formula & symmetry & system & functional & remark & thermopower at 600 K for a doping level of 1e+18 cm⁻³ [uV/K] & thermopower at 600 K for a doping level of 1e+19 cm⁻³ [uV/K] & thermopower at 600 K for a doping level of 1e+20 cm⁻³ [uV/K] & thermopower at 600 K for a doping level of 1e+21 cm⁻³ [uV/K] \\
\hline
triclinic CaBi$_{2}$F$_{12}$ & P$\bar{1}$ & mobile electrons & r2SCAN + SOC & - & -603 & -406 & -215 & -59 \\
lanthanum zirconate pyrochlore & - & mobile electrons & HSE06 + SOC & - & -578 & -381 & -196 & -71 \\
dolomite-type SrSn(BO$_{3}$)$_{2}$ & R$\bar{3}$ & mobile electrons & r2SCAN + SOC & - & -536 & -339 & -159 & -53 \\
orthorhombic Cd$_{2}$GeP$_{4}$ & Pnma & mobile electrons & r2SCAN + SOC & The undoped crystal's own electrons and holes change the coefficient by 10 μV/K or more up to 10¹⁸ per cm³ at 900 K, and the second set's often at heavier doping and lower temperature too. Those values hang on the gap, and on giving electrons and holes the same relaxation time. r2SCAN usually makes a gap too narrow. HSE06 gives these bands a gap of 1.26 eV & -596 & -399 & -209 & -56 \\
cubic Sr$_{2}$ZnMoO$_{6}$ & - & p-type conduction & r2SCAN + SOC & - & 792 & 593 & 395 & 197 \\
monoclinic Ga$_{2}$TeSe$_{2}$ & Cc & p-type conduction & r2SCAN + SOC & - & 586 & 390 & 207 & 82 \\
monoclinic CaMgGe$_{2}$O$_{6}$ & C2/c & p-type conduction & r2SCAN + SOC & - & 763 & 565 & 367 & 176 \\
orthorhombic ordered CaTe$_{0.8}$S$_{0.2}$ & Immm & p-type conduction & HSE06 + SOC & - & 488 & 295 & 137 & 44 \\
SrYCuTe2S & Cmcm & holes & HSE06 + SOC & - & 546 & 352 & 181 & 47 \\
NbS3-I & P-1 & holes & r2SCAN + SOC & The undoped crystal's own electrons and holes change the coefficient by 10 μV/K or more up to 10¹⁹ per cm³ at 600 K and up to 10²⁰ at 900 K, and the second set's often at heavier doping and lower temperature too. Those values, of which some even have their sign reversed, hang on the gap, and on giving electrons and holes the same relaxation time. r2SCAN usually makes a gap too narrow. HSE06 gives these bands a gap of 1.09 eV & -234 & 254 & 346 & 154 \\
DyMoB4 & Pbam & holes & r2SCAN + SOC & The undoped crystal's own electrons and holes change the coefficient by 10 μV/K or more up to 10¹⁸ per cm³ at 300 K, up to 10¹⁹ at 600 K and up to 10²⁰ at 900 K, and the second set's often at heavier doping and lower temperature too. Those values, of which some even have their sign reversed, hang on the gap, and on giving electrons and holes the same relaxation time. r2SCAN usually makes a gap too narrow. In the DFT code and without spin-orbit coupling, HSE06 gives these bands a gap of 0.49 eV & 28 & 165 & 228 & 73 \\
triclinic CuP$_{10}$ & P$\bar{1}$ & p-type conduction & r2SCAN + SOC & The undoped crystal's own electrons and holes change the coefficient by 10 μV/K or more up to 10¹⁸ per cm³ at 900 K, and the second set's often at heavier doping and lower temperature too. Those values hang on the gap, and on giving electrons and holes the same relaxation time. r2SCAN usually makes a gap too narrow. HSE06 gives these bands a gap of 1.67 eV & 665 & 467 & 267 & 61 \\
orthorhombic LaOSe & Cmce & mobile electrons & HSE06 + SOC & - & -756 & -558 & -359 & -158 \\
hexagonal La$_{3}$AgSiS$_{7}$ & P6$_{3}$ & p-type conduction & r2SCAN + SOC & - & 713 & 515 & 318 & 130 \\
tetragonal MgBeSn$_{2}$As$_{4}$ & I$\bar{4}$ & mobile electrons & r2SCAN + SOC & The undoped crystal's own electrons and holes change the coefficient by 10 μV/K or more up to 10¹⁸ per cm³ at 900 K, and the second set's often at heavier doping and lower temperature too. Those values hang on the gap, and on giving electrons and holes the same relaxation time. r2SCAN usually makes a gap too narrow. HSE06 gives these bands a gap of 1.20 eV & -483 & -289 & -130 & -73 \\
monoclinic LaBi$_{3}$S$_{6}$ & P2$_{1}$/m & p-type conduction & HSE06 + SOC & - & 681 & 482 & 286 & 94 \\